Computed values

According to HSE06, Cu-site Ag (AgCu) in Na₅CuO₂S (P4/mmm) (substituted fraction x = 1/4) (remark: doubtful: it includes the strain energy of another functional's geometry) has a substitution energy of 0.92 eV.
At the PBEsol level, La substituting for Sr in BaSrZnAl (R3m) (1 in 7) shows a substitution energy of 0.16 eV.
According to PET-OMat-S (machine-learned potential), Mn substituting for Cu in Cu2FeSnS4 (I-42m) (1 in 8) (remark: not the ground state) has a substitution energy of -0.04 eV.
According to r²SCAN+D3(BJ)-ATM, N-site Ge (GeN) (site 4 of 6) in SrMoN₃ (P1) (substituted fraction x = 1/18) has a substitution energy of 4.69 eV.
At the r²SCAN+D3(BJ)+SOC level, Sn substituting for Si in Hf3Si2 (P4/mbm) (1 in 12) (remark: doubtful: it includes the strain energy of another functional's geometry) shows a substitution energy of 1.64 eV.
At the PBEsol level, Sn substituting for Al (14-fold site) in Ti2Co4Al3 (P-3m1) (1 in 12) shows a substitution energy of 1.21 eV.
According to PET-MAD-S 1.6 (machine-learned potential), Ta-site Sn (Sn_Ta) (site 2 of 2) in Ta₃Ti₂VC₆ (P1̄) (substituted fraction x = 1/6) has a substitution energy of 5.10 eV.
According to PET-OMAD-S (machine-learned potential), Y substituting for Zr in ZrB2 (P-3m1) (1 in 18) has a substitution energy of 1.33 eV.
At the r2SCAN level, Cu-site Mn (MnCu) (next to 2 Al, 6 Cu, 2 Ni and 2 Pt) in Pt₂Ni₂Cu₅Al (C2) (substituted fraction x = 1/15) shows a substitution energy of -0.38 eV.
At the PET-OMat-S (machine-learned potential) level, Cu-site Pt (PtCu) in PdCuAl₂ (P4/mmm) (substituted fraction x = 1/8) shows a substitution energy of -1.64 eV.
At the MACE-MPA-0 (machine-learned potential) level, Ge-site Ga (GaGe) in Ti₃Ir₂Ge₃ (P6̄2m) (substituted fraction x = 1/9) shows a substitution energy of -0.07 eV.
At the optB88-vdW level, Ge-site In (InGe) in Cu₂ZnGeTe₄ (I4̄) (substituted fraction x = 1/5) (remark: doubtful) shows a substitution energy of -0.58 eV.
At the PBEsol level, S substituting for O (next to 4 Ca and 2 Sr) in SrCa4O5 (C2/m) (1 in 15) shows a substitution energy of 3.05 eV.
According to HSE06, Ba-site La (LaBa) in BaNi₃ (P6₃/mmc) (substituted fraction x = 1/8) has a substitution energy of -0.81 eV.
According to TM, Se-site Br (BrSe) (site 5 of 5) in ZrPt₃Se₅Te₃ (P3m1) (substituted fraction x = 1/15) (remark: doubtful: it includes the strain energy of another functional's geometry) has a substitution energy of -0.24 eV.
At the PBEsol level, Zn-site Li (LiZn) in Cu₆Zn (R3̄) (substituted fraction x = 1/4) shows a substitution energy of 0.20 eV.
According to PBEsol, Pt-site Ag (AgPt) in Ca₃PtZn₃ (P1̄) (substituted fraction x = 1/4) has a substitution energy of 1.44 eV.
At the rVV10 level, Al substituting for Sn (site 1 of 2) in HfSn2Pt2S10 (P3m1) (1 in 6) shows a substitution energy of -1.10 eV.
According to r2SCAN, Pd-site Ni (NiPd) in Ca₄PdAg (P4/mcc) (substituted fraction x = 1/4) has a substitution energy of 1.63 eV.
At the OFR2 level, B substituting for C in Sc3InC (R-3m) (1 in 7) (remark: doubtful: it includes the strain energy of another functional's geometry) shows a substitution energy of 1.79 eV.
At the SevenNet-0 (machine-learned potential) level, Zn-site Ga (GaZn) (site 3 of 3) in MgCd₂Zn₃Te₆ (Pm) (substituted fraction x = 1/12) shows a substitution energy of 0.30 eV.
According to MACE-MPA-0 (machine-learned potential), V substituting for Ta (site 2 of 2) in Ta2NbWS8 (P3m1) (1 in 6) (remark: doubtful: it includes the strain energy of another functional's geometry) has a substitution energy of 0.61 eV.
At the GAM level, Bi substituting for Cu in chalcopyrite CuBSe2 (I-42d) (1 in 10) (remark: doubtful: it includes the strain energy of another functional's geometry) shows a substitution energy of 3.67 eV.
According to rev-vdW-DF2, Na-site Pb (PbNa) in NaBeAs (P6₃/mmc) (substituted fraction x = 1/8) (remark: doubtful: it includes the strain energy of another functional's geometry) has a substitution energy of 1.82 eV.
According to r2SCAN, C-site N (NC) in BaCF (C2/m) (substituted fraction x = 1/8) has a substitution energy of -0.86 eV.
At the MS-B86bl level, Au substituting for Zn in Mg2IrZn2 (C2/c) (1 in 12) (remark: doubtful: it includes the strain energy of another functional's geometry) shows a substitution energy of -0.41 eV.
At the PBEsol level, Ti-site Mg (MgTi) (site 1 of 6) in Ti₅O₉ (P1̄) (substituted fraction x = 1/10) (remark: doubtful) shows a substitution energy of 0.21 eV.
According to PET-OMat-S (machine-learned potential), a substitutional Pb atom (PbGe) in hexagonal-diamond germanium (P6₃/mmc) (substituted fraction x = 1/48) has a substitution energy of 0.84 eV.
According to r²SCAN+rVV10+SOC, Ca substituting for K (site 1 of 2) in K4Ta3NbO12 (R-3m) (1 in 8) has a substitution energy of -1.64 eV.
At the MACE-MPA-0 (machine-learned potential) level, Ag-site Co (CoAg) in phi-AgIn₂ (I4/mcm) (substituted fraction x = 1/8) shows a substitution energy of 0.48 eV.
At the LDA level, Se substituting for Bi in Rb2KAu3Bi2 (R-3m) (1 in 8) (remark: doubtful) shows a substitution energy of -0.60 eV.
According to HSE06, Cu-site Pb (PbCu) in CuHg₂GaTe₄ (I4̄2m) (substituted fraction x = 1/4) (remark: doubtful: it includes the strain energy of another functional's geometry) has a substitution energy of 1.54 eV.